First-principles data

1. CsFrH$_4$Pt$_2$Rb$_2$ in Amm2: HSE06 mean distance from Rb to its 5 nearest neighbours 3.122 Å